With HSE, we obtain for Cl8Ge2MgSn (space group P-1) a calculated monolayer band gap of 3.89 eV.